Task: estimate the OFR2 result for Nb5V2 (R-3m).
Answer: density of states within about 0.2 eV of the Fermi level 1.517 states/eV per atom

Task: estimate the OFR2 result for V3PbC (Cmcm) (at 4 GPa).
Answer: density of states within about 0.2 eV of the Fermi level 0.637 states/eV per atom

Q: What does LDA give for Cu2PbAs2 (I-42d)?
A: The density of states within about 0.2 eV of the Fermi level is 0.343 states/eV per atom.

Q: What does PBEsol give for ZnP2 (R3m) (+1% biaxial strain in the (11-20) plane)?
A: The density of states within about 0.2 eV of the Fermi level is 0.312 states/eV per atom, the mean Fermi velocity is 9.810 10⁵ m/s, the energy relative to the unstrained cell is 1.356 meV/atom and the mean in-plane stress, positive in tension is 1.600 GPa.